DFT results

At the DFT (r2SCAN) level, Sr2PtAlO6 [R-3m] shows an asymptotic Curie temperature of 190 K.
At the r2SCAN with hybrid band edges level, amorphous Sc0.9Si0.1O1.55 on 3C-SiC (remark: a learned potential made the glass; this method failed its lab check) shows a valence band discontinuity (hole barrier) of 1.056 eV.
According to DFT (r2SCAN), TiTaMoCo [F-43m] has a magnon bandwidth W of 296 meV and a maximum magnon velocity of 68 km/s.
According to DFT (r2SCAN), the 197Au Mössbauer spectrum of Ti3Au2Ga [P4/mmm] has a gold quadrupole splitting Δ of -2.03 mm/s, an electric field gradient Vzz at Au of -19.2 ×10²¹ V/m² and an asymmetry parameter of the electric field gradient at Au of 0.00.
According to DFT (r2SCAN), ErPtGa [Pnma] has an electric field gradient Vzz at Pt of 29.7 ×10²¹ V/m² and an asymmetry parameter of the electric field gradient at Pt of 0.34.
According to hybrid DFT (HSE06), an oxygen divacancy (VO–VO) in θ-alumina (remark: v_O–v_O(+4) is lower with its parts further apart; v_O–v_O(+4) may not be converged) has a net spin moment at charge +4 of 0 μ_B.
According to DFT (r2SCAN), Ca6Ge2N [P2_1/c] has a Ca–N nearest-neighbor distance of 2.37 angstrom and a Ca–Ge nearest-neighbor distance of 3.00 angstrom.
According to DFT (r2SCAN), KVO2(SO4) [P2_12_12_1] (at 300 K) has a lattice thermal conductivity κL of an individual 100 nm crystallite along the a axis of 1.5 W/(m·K).
According to r2SCAN with spin–orbit coupling, conduction electrons in La3BiO3 [C2/m] (remark: The undoped crystal's own electrons and holes change the coefficient by 10 μV/K or more up to 10¹⁸ per cm³ at 600 K and up to 10²⁰ at 900 K, and the second set's often at heavier doping and lower temperature too. Those values, of which some even have their sign reversed, hang on the gap, and on giving electrons and holes the same relaxation time. r2SCAN usually makes a gap too narrow) has a S (900 K, doping 1e+19 cm⁻³) of 86 μV/K.
At the HSE06 with spin–orbit coupling level, α-LaS2 [P21/c] shows an electrical conductivity per relaxation time σ/τ of the undoped material at 600 K of 1.7e-05 ×10¹⁸ per Ω m s.
According to DFT (r2SCAN), the Mössbauer hyperfine parameters of 197Au in SrAu2In6 [P4/mmm] has a gold quadrupole splitting Δ of -2.15 mm/s, an electric field gradient Vzz at Au of -20.3 ×10²¹ V/m² and an asymmetry parameter of the electric field gradient at Au of 0.00.
At the r2SCAN with HSE06 band edges level, a uranium antisite on the thulium site (UTm) in Tm6UO12 [R-3] (in the growth that favours it most) (remark: further charges may be stable) shows a defect formation energy of the +1 charge state for EF at the valence band edge of -3.55 eV.
According to r2SCAN+rVV10 shifted to the HSE06 gap, Pb2UCl8 [C2/m] has a computed blueshift of the absorption onset from the bandgap of 0.16 eV and a maximum theoretical PV efficiency for a 0.5-micrometer-thick absorber (direct absorption only) of 0.8 %.
At the HSE06 with spin–orbit coupling level, p-type carriers in zinc sulfide (ZnS) [P3m1] shows a largest ratio of power factor to scattering time at 300 K with a thermopower of at least 100 μV/K in magnitude of 9.2 ×10¹⁰ W/(m K² s).
According to r2SCAN with spin–orbit coupling, zinc oxide (ZnO) [P3m1] (remark: The undoped crystal's own electrons and holes change the coefficient by 10 μV/K or more up to 10¹⁸ per cm³ at 900 K, and the second set's often at heavier doping and lower temperature too. Those values hang on the gap, and on giving electrons and holes the same relaxation time. r2SCAN usually makes a gap too narrow. HSE06 gives these bands a gap of 2.44 eV) has an intrinsic Saa(600 K) of -762 μV/K and an undoped thermopower at 600 K with ∇T along c of -856 μV/K.
At the r2SCAN+rVV10 level, LiTlHgTe2 [C2/m] shows an electric field gradient Vzz at Hg of 42.6 ×10²¹ V/m², an asymmetry parameter of the electric field gradient at Hg of 0.23, a magnitude of e²qQ/h at the Hg site of 399 MHz and a highest nuclear quadrupole resonance frequency of mercury of 201 MHz.
At the DD-RSH-CAM level, F on Se's site in Cu2InGaTe2Se2 [C2] shows a transition level (+1/−1) above Ev of 0.86 eV and a transition level (+1/−1) below Ec of 0.43 eV.
At the r2SCAN with spin–orbit coupling level, Ti6CoBi2 [P-62m] shows a μ_orb of Co (spins ∥ c) of 0.017 μ_B.
According to r2SCAN with HSE06 band edges, a missing titanium atom (VTi) in TiSnO4 [I4_1md] (in the growth that favours it most) has a defect formation energy of the +3 charge state for EF at the valence band edge of 4.78 eV.
At the DFT (r2SCAN) level, Y2Ir2ZnAl [Ibam] shows an electric field gradient Vzz at Ir of -10.0 ×10²¹ V/m², an asymmetry parameter of the electric field gradient at Ir of 0.23, a magnitude of e²qQ/h at the Ir site of 198 MHz and a highest nuclear quadrupole resonance frequency of iridium of 99.7 MHz.
At the r2SCAN with spin–orbit coupling level, MnCo3Ge2 [P-3m1] shows a μ_orb of Mn (spins ∥ c) of 0.016 μ_B and a m_orb(Mn) for M ∥ a of 0.015 μ_B.
At the HSE06 with spin–orbit coupling level, CdIn4P4S [R3m] shows an electrical conductivity per relaxation time σ/τ of the undoped material at 600 K of 1.3e-05 ×10¹⁸ per Ω m s.
At the DFT (r2SCAN) level, Y2CoRhAl [Imm2] (remark: The state that began with all its spins parallel has lost its moments, and lies 25 meV per spin above this order in r2SCAN, which is far less than parallel spins do in the model. So its spins don't follow the model, and none of these values can be relied on) shows a mean spins by Hirshfeld partitioning (Co) of 0.95 μB.
According to r2SCAN with HSE06 band edges, niobium at the hafnium position (NbHf) in Ca2HfO4 [Pbam] has a donor level (+1/0) above Ev of 3.94 eV, a donor level (+1/0) below Ec of 1.52 eV and an acceptor level (0/−1) below Ec of 0.54 eV.
At the DFT (r2SCAN) level, a neutral Pt vacancy in ZnPtF6 [R-3] (Pt-rich) (remark: ends as Zn on Pt's site beside a vacancy of Zn) shows a formation energy of 8.19 eV.
At the DFT (r2SCAN) level, Ca2PtGa7 [P-4m2] shows an electric field gradient Vzz at Pt of -12.2 ×10²¹ V/m² and an asymmetry parameter of the electric field gradient at Pt of 0.00.
According to r2SCAN+rVV10, La4IrAsTe2 [P2/m] has a C46 of -8.4 GPa.
Experiment gives GeTe (R3m) a bulk modulus of 49.9 GPa. At the BEEF-vdW level, rhombohedral germanium telluride shows a bulk elastic modulus of 25 GPa.
At the r2SCAN+rVV10 level, thallium(0001)/rock salt-structured lithium fluoride (001) shows an equilibrium interfacial distance d0 of 3.18 angstrom.
At the DFT (r2SCAN) level, neodymium iridate pyrochlore shows a 5d-projected local density of states at the Fermi level per eV per neodymium atom of 0.023, a 5d-projected local density of states at the Fermi level per eV per iridium atom of 0.67 and a 2p-projected local density of states at the Fermi level per eV per oxygen atom of 0.11.
At the DFT (r2SCAN) level, amorphous Sr0.9Ta0.1O1.15 deposited on 4H-SiC (remark: a learned potential made the glass) shows an insulator mass density ρ of 4.654 g cm⁻³ and an electronic dielectric constant of the gate insulator of 3.322.
At the HSE06 with spin–orbit coupling level, electrons in K3Ta(O2)4 [I-42m] shows a maximum PF/τ at 300 K of 8.0 ×10¹⁰ W/(m K² s), a maximum PF/τ at 600 K of 20 ×10¹⁰ W/(m K² s) and a maximum PF/τ at 900 K of 26 ×10¹⁰ W/(m K² s).